Simulation summary

Calculations on Bi$_{2}$O$_{6}$Sr (space group P$\bar{3}$1m, #162) (under 6 GPa) with PBEsol yield a calculated band gap of 1.4 eV. When Bi2O6Sr (P-31m) at ambient pressure is measured, the optical gap is 2.0 eV (diffuse reflectance).
Calculations on N$_{5}$Nb$_{3}$ (space group Cmcm, #63) with PBE0+SOC yield an average volume per atom of 13 A^3/atom.
Calculations on V5Cu (space group P2/m) with PBEsol yield an average volume per atom of 13 A^3/atom.
With PET-OMAD-S (machine-learned potential), we obtain for S$_{2}$Si (space group Cc, #9) a bulk modulus of 26 GPa.
Calculations on GaRh$_{2}$Ti (space group P4/mmm, #123) with PBEsol yield an elastic stiffness coefficient c$_{13}$ of 187.7 GPa, an elastic stiffness coefficient c$_{33}$ of 262.6 GPa, an elastic stiffness coefficient c$_{44}$ of 91.82 GPa, a Drude ħω_p (rms average over x, y and z) of 5.112 eV, an unscreened plasma energy in the basal plane of 4.380 eV and a c-axis unscreened plasma energy of 6.326 eV.
With r2SCAN, we obtain for InRh$_{2}$Zn (space group P4/mmm, #123) (using the Rh$_{2}$ZnAl cell parameters) an electronic density of states near the Fermi level (within about 0.2 eV) of 0.268 states/eV per atom and a mean Fermi velocity ⟨v$_{F}$⟩ of 7.129 10⁵ m/s.
Calculations on ordered InAs$_{0.4}$Sb$_{0.6}$ (space group R$\bar{3}$m, #166) with r2SCAN yield a bulk modulus of 60 GPa.
Calculations on AgLa$_{2}$Y (space group P4/mmm, #123) with PBEsol yield an average volume per atom of 29 A^3/atom.
Calculations on BaCdOPo (space group P6$_{3}$mc, #186) (+2.25% (10$\bar{1}$0) biaxial strain, out-of-plane dimension fixed) with r2SCAN (remark: doubtful) yield a mean high-frequency relative permittivity of 6.426 and a polarization-averaged long-wavelength refractive index of 2.535.
With PET-OMAD-S (machine-learned potential), we obtain for Ba$_{2}$O$_{6}$ScTi (space group Fm$\bar{3}$m, #225) a longitudinal wave velocity of the polycrystalline aggregate of 6.634 km/s, a polycrystalline shear wave velocity of 3.772 km/s and a Debye temperature Θ$_{D}$ from the average sound velocity of 525.7 K.
With TPSS, we obtain for CInNb$_{2}$ MAX phase an average volume per atom of 16 A^3/atom.
With HSE06, we obtain for Br$_{5}$ClCs$_{2}$Li$_{4}$ (space group I$\bar{4}$2m, #121) (remark: without LO-TO splitting) a highest Γ-point phonon frequency of 366 cm⁻¹.
With HSE06, we obtain for Nb$_{2}$Ru (space group P$\bar{3}$m1, #164) a lowest q = 0 optical phonon frequency ν$_{opt}$ (minus sign if imaginary) of 184.6 cm⁻¹.
Calculations on IrCu2Al3 (space group P-3m1) with r2SCAN yield a ΔH$_{f}$ of -0.5 eV/atom.
With PET-OMat-S (machine-learned potential), we obtain for C$_{5}$Nb$_{4}$SiW$_{2}$ (space group P3m1, #156) a Voigt–Reuss–Hill shear modulus of 123.5 GPa, a Young's modulus (Voigt–Reuss–Hill average) of 321.0 GPa, an elastic stiffness coefficient c$_{11}$ of 420.1 GPa, an elastic stiffness coefficient c$_{12}$ of 183.6 GPa, an elastic stiffness coefficient c$_{13}$ of 165.0 GPa and an elastic stiffness coefficient c$_{33}$ of 543.9 GPa.
With r2SCAN, we obtain for Ag$_{2}$Se$_{2}$SnTe (space group Cmc2$_{1}$, #36) an average volume per atom of 30 A^3/atom.